## *Rh(CH$_2$CHCH$_2$)$_3$ → *Rh(CH$_2$CHCH$_2$)$_2$(CH$_2$CHCH) + *H on NH*-precovered Rh(111), 3.8 NH* nm⁻², 1.57 nm² cell
harmonic transition-state theory on RPBE//rev-vdW-DF2 results
remark: may be too fast, as any rise to the separated fragments isn't counted; the reactant is unbound in this method, so this means little
log10 of the forward rate constant in s⁻¹ (200 °C): 3.8
log10 of the forward rate constant in s⁻¹ (300 °C): 5.5
log10 of the forward rate constant in s⁻¹ (400 °C): 6.7

## Al(N(CH$_3$)$_2$)Br$_2$* → AlBr$_2$* + N(CH$_3$)$_2$* on the Al-terminated Al$_3$Ti(110) surface
optB88-vdW//rev-vdW-DF2 results
remark: this method puts whole depositions too far uphill
reaction energy (each species adsorbed separately): 0.29 eV

## gaseous CoCl2Br, name: bromodichlorocobalt
r²SCAN-D4//ωB97X-D3(BJ) results
remark: not checked against measurements
vertical ionization energy: 10.65 eV
adiabatic electron affinity: 3.75 eV

## breakup of the free negative ion GaCl$_2$(OSiH$_3$)⁻ into GaCl(OSiH$_3$)⁻ and Cl fragments
ωB97M-V//ωB97X-D3(BJ) results
remark: not checked against measurements
dissociation energy at 0 K: 2.92 eV

## bixbyite In2O3 [Ia-3], interstitial Ar, with the pure elements as reservoirs
rev-vdW-DF2 with HSE06 band edges results
remark: a lower state may be missing; not checked against measurements
formation energy with Fermi level in mid gap: 5.07 eV
most stable charge with Fermi level in mid gap: 0.00 e

## gaseous bis(hexafluoroacetylacetonato)palladium (Pd(hfac)2), C atom (bonded to H and 2 C; one of 2 alike), isolated molecule
RPBE ΔSCF on r²SCAN+rVV10 geometries results
remark: its lab check passed, but lacked some of these elements
core-level C 1s binding energy (from the vacuum level, calibrated to one measured line): 291.04 eV
core-level C 1s binding-energy shift (relative to C bonded to 4 H in gaseous CH4): 0.20 eV

## OAc⁻ formation from Rh(OAc)$_3$ by gas-phase DEA with loss of neutral Rh(OAc)$_2$
PBE0-D3(BJ)//ωB97X-D3(BJ) results
remark: not checked against measurements
thermochemical threshold energy at 0 K: -0.16 eV

## the reaction Pt(CH3)(Cp)* → Pt(Cp)* + CH3* on Si-terminated PtSi(011) (axes b < a < c)
harmonic transition-state theory on optB88-vdW//rev-vdW-DF2 results
remark: the same calculation in rev-vdW-DF2 missed its lab check on barriers; the surface itself rearranges; the saddle is mainly another motion than the bond's breaking
log10 of the forward rate constant in s⁻¹ (200 °C): 9.0
log10 of the forward rate constant in s⁻¹ (300 °C): 9.7
log10 of the forward rate constant in s⁻¹ (400 °C): 10.2

## amorphous HfO2 with 6.7 OH per nm², reaction [C6H6N]* + HfI4 → I* + [C6H6N]HfI3 at a full inhibitor layer of aniline (bound by aniline + OH* → C6H6N* + H2O; 4.2 per nm²), 1.19 nm² cell, gas at 10 Pa
transition-state theory on ωB97M-V//r²SCAN+rVV10 results
remark: not checked against measurements; from a constrained structure, not a true saddle; one patch of a glass that a learned potential made; with estimated vibrations
log10 of the net rate per site in s⁻¹, ignoring competing reactions (150 °C): -5.8
log10 of the net rate per site in s⁻¹, ignoring competing reactions (250 °C): -5.1
log10 of the net rate per site in s⁻¹, ignoring competing reactions (350 °C): -4.6

## wurtzite ZnO(0001), hydroxylated at 5.6 bridging OH per nm², with Br substituted for 5.5 OH per nm², 1.08 nm² cell
r²SCAN+rVV10 results
remark: the polar slab has an unscreened field
mean Bader charge before the modification (surface Zn bonded to 1 Br of the added atoms): 1.31 e
mean Bader charge after the modification (surface Zn bonded to 1 Br of the added atoms): 1.23 e
mean length of the intact back bonds to O before the modification (surface Zn bonded to 1 Br of the added atoms): 1.981 Å
mean length of the intact back bonds to O after the modification (surface Zn bonded to 1 Br of the added atoms): 1.975 Å

## zinc-blende InAs [F-43m], Ru on In's site
r²SCAN+rVV10 results
distance from the Ru atom to its nearest neighbour, As (charge +1): 2.39 Å
displacement of the Ru atom from the lattice site (charge +1): 0.06 Å

## near-interfacial regular Si-O bond in model 2 of the amorphous SiO$_2$/InGaZnO$_4$ stack, both layers being amorphous, 2.1 Å into the amorphous SiO2 from interface 1, total charge 0, reaction: Si-O + H2 → Si-H + H-O
HSE06 hybrid DFT results
remark: one path at one site in one model; may include a change elsewhere in the stack; not checked against measurements
reverse barrier: 0.93 eV